As2S2Se (Cm) | HSE06+D3(BJ) | calculated energy gap 1.2 eV; vs experiment: As2S2Se (amorphous): optical gap 1.79 eV (298 K, photon energy where absorption coefficient is about 8 cm-1, optical transmission)
Al2AsSb (R3m) | PBE0 | calculated energy gap 1.7 eV